| crystal | symmetry | system | functional | computed band gap [eV] |
|---|---|---|---|---|
| MnCo3Pd | Imm2 | -1.2% biaxial strain in the (010) plane | r2SCAN | 0.00 |
| rhombohedral Sb₂Se₂Te | No. 166 | - | HSE06+D3 | 0.82 |